DFT results

SiO2(0001) (α-quartz, 9.7 geminal SiOH/nm²), etch step (*O)2Si(OH)2 + H2O(g) + NH3(g) → (*O)Si(OH)3 + *OH + NH3(g) (H2O breaking the Si-O back bond, with NH3 as the proton's relay), periodic slab with a lateral area of 1.44 nm²
functional: HSE06-D3(BJ)//r2SCAN+rVV10
remark: not checked against measurements
co-adsorption energy of both molecules before reaction (negative if bound): -1.11 eV
reaction energy (from the separated reactants to the separated products): 0.59 eV
reaction energy (from the separated reactants to the separated products, at the best site found): 0.20 eV
reaction energy (from the separated reactants to the adsorbed products, before desorption): 0.22 eV

bare W(100) slab, one impact of a neutral 15 eV He atom, incident along the normal, on a line that passes 1.87 Å from W at the top and 0.60 Å from W 1.5 Å below the top, slab at 0 K, at the moment of the greatest force on the projectile
functional: r2SCAN
remark: not checked against measurements; one trajectory, not a mean
potential energy (relative to the slab at rest and the projectile far away): 11.39 eV

h-BN-like Al0.83Sc0.17N with 16.7% Gd substitution on the cation sublattice, layers constrained to be planar, zero pressure, one Al32Sc8Gd8N48 SQS
functional: PBEsol
remark: not checked against measurements
lattice constant a: 3.486 Å
lattice constant c: 4.439 Å

transition state of the second step of aqueous silicon–nitrogen bond cleavage by NH2O⁻ in the silicon nitride model compound Si(OH)3–NHSiH3, 3 further explicit waters, etchant at 1 mol/L, associative path; at this point: H transfer
functional: B3LYP-D4/C-PCM
Si-N distance (bond to the leaving group): 1.933 Å
magnitude of the imaginary frequency: 993 cm-1

AlN [P63mc], wurtzite structure, in tension along [0001], other stresses relaxed
functional: PBEsol
remark: the same calculation in r2SCAN missed its lab check
ideal tensile strength (first peak of the true stress): 41.1 GPa

phenol adsorbed on bare C54-TiSi2(001), coverage 0.64 per nm², intact
functional: optB88-vdW
remark: the thin slab distorts; the surface is metastable, as it has a lower form
shortest bond from adsorbate O to surface Ti: 2.22 Å

otherwise H-covered Si(001)-(2×1) with SB steps (rebonded), reaction Si3H8(g) → SiH(SiH3)2* + H* (dissociative adsorption) at the two atoms of the upper terrace's last dimer (bare Si and bare Si), 4.73 nm² slab cell
functional: r2SCAN+rVV10
remark: this method missed its lab check on barriers
activation barrier (from the adsorbed state): 0.19 eV
transition-state energy (relative to the separated reactants): -0.26 eV
reverse barrier: 2.26 eV
overall barrier (largest rise from any state to a later one): 0.19 eV

fragmentation of adsorbed CH3NH into CH3 and NH adspecies on Al-terminated Al3Ta(110)
functional: r2SCAN+rVV10//rev-vdW-DF2
remark: not checked against measurements
reaction energy (each species adsorbed separately): -0.27 eV

amorphous InGaZnO4 of low density (4.75 g/cm³), O atom (bonded to 2 In and 2 Zn; 3.93 Å from the defect) at interstitial H (charge +1; as a hydroxyl; nearest metals Zn at 2.5 Å, Ga at 2.6 Å, Zn at 2.6 Å, In at 2.6 Å and In at 2.8 Å)
functional: LAK on r2SCAN geometries
remark: such values missed their lab check; a learned potential made the glass
quadrupole coupling C_Q of ¹⁷O: 2.81 MHz

the aqueous reaction HOOCCOOH + Sn(OH)3(OGa(OH)2(H2O)) → Ga(OH)2(OC(O)(C(O)(OH)))(H2O) + Sn(OH)4, undissociated molecules at 1 mol/L in pure water, no explicit solvent
functional: ωB97M-V/C-PCM//B3LYP-D4
remark: checked against only a few measurements
Gibbs energy of reaction at 25 °C: -22.7 kJ/mol

amorphous In-Zn mixed oxide with a molar In-to-Zn ratio of 1:3, Zn atom (neighbours O at 1.89, 1.93, 1.95 and 1.95 Å; nearest metal Zn at 2.73 Å; 4.03 Å from the defect) at interstitial H (charge 0; as H on metal; nearest metals Zn at 1.7 Å, Zn at 2.0 Å, Zn at 2.2 Å, Zn at 2.7 Å and Zn at 2.8 Å)
functional: HSE06 on r2SCAN geometries
remark: a learned potential made the glass; the structure isn't a minimum in HSE06; the isotropic part lacks core polarization; this form is never the stable one in HSE06
isotropic ⁶⁷Zn hyperfine coupling: 3.2 MHz
principal ⁶⁷Zn hyperfine value (smallest in size): 1.7 MHz
principal ⁶⁷Zn hyperfine value (middle in size): 2.3 MHz
principal ⁶⁷Zn hyperfine value (largest in size): 5.6 MHz

gas-phase addition of HCHO to OsO4 to form OsO2(HCOO)(OH)
functional: PBE0-D3(BJ)//ωB97X-D3(BJ)
remark: not checked against measurements
reaction enthalpy at 298 K: -154.2 kJ/mol